First-principles data

Within DFT (PBEsol), the (10-11) surface of rhombohedral Bi (space group R-3m) (11.3 Å film) (remark: doubtful) is found to have a DOS near E_F (about ±0.2 eV) of 0.134 states/eV per atom. Within DFT-LDA, NiAs-type SnCu (space group P6_3/mmc, No. 194) is found to have a DOS near E_F (about ±0.2 eV) of 0.329 states/eV per atom and an average electron speed at the Fermi level of 11.25 10⁵ m/s. Within DFT (PBEsol), a (110) slab of tetragonal CrTiHfN3 (chromium titanium hafnium nitride) (space group I4mm, No. 107) (d_slab = 4.3 Å) is found to have a DOS near E_F (about ±0.2 eV) of 0.391 states/eV per atom, a degree of spin polarisation around E_F of -12.94 % and a largest on-site spin moment of 1.447 μB. A (100) slab of tetragonal CaNi2Ge2 (calcium nickel germanide) (space group I4/mmm, No. 139) (d_slab = 6.1 Å) was studied in DFT (PBEsol), where its DOS near E_F (about ±0.2 eV) equals 0.537 states/eV per atom.